| Crystal | Space group | Case | Method | Total magnetic moment per atom [μB per atom] |
|---|---|---|---|---|
| SrVO3 | P21/m | (010) surface, 4.0 Å film | HSEsol | 0.20 |